## (211) Nb3Ni surface in Pm-3n, spin-restricted
DFT-r2SCAN results
surface energy σ: 2.42 J m-2

## (011) Al6Fe6Hf surface in Immm
DFT-r2SCAN results
surface energy σ: 2.19 J m-2

## (10-12) N3Sc2Ti surface in P-3m1
DFT-r2SCAN results
surface energy σ: 1.39 J m-2

## (010) H4Li2Mg surface in Pbam
r²SCAN+rVV10 results
surface energy σ: 0.40 J m-2

## ZnSnAsP in I212121, (010) surface
r²SCAN+rVV10 results
surface energy σ: 0.92 J m-2

## (11-20) Ga2O4Ra surface in P6_3
DFT-r2SCAN results
surface energy σ: 1.25 J m-2

## (102) CuDyOSe surface in P4/nmm
r²SCAN+rVV10 results
surface energy σ: 0.90 J m-2

## (0001) Co3GaNb2 surface in P6_3/mmc
DFT-r2SCAN results
surface energy σ: 2.39 J m-2

## (010) MgO3Zn2 surface in Cmc2_1
DFT-r2SCAN results
surface energy σ: 1.23 J m-2

## (112) Ge4Pd4Pr3 surface in Immm
DFT-r2SCAN results
surface energy σ: 1.19 J m-2

## monoclinic FeAsO4 in P21/c, (010) surface
r²SCAN+U results
surface energy σ: 0.79 J m-2

## V5Ru2Os in I4/mmm, (112) surface
r²SCAN+rVV10 results
surface energy σ: 3.61 J m-2

## ZrNi4P2 in P42/mnm, (211) surface, no spin
DFT-r2SCAN results
surface energy σ: 1.85 J m-2

## NiMn2Te4 in Fd-3m, (100) surface
DFT-r2SCAN results
surface energy σ: 0.38 J m-2

## (111) Ce3GeTe2 surface in C2/m
DFT-r2SCAN results
surface energy σ: 0.85 J m-2

## (112) Ga2MgN4Sn surface in I-42m
DFT-r2SCAN results
remark: may be polar
surface energy σ: 2.05 J m-2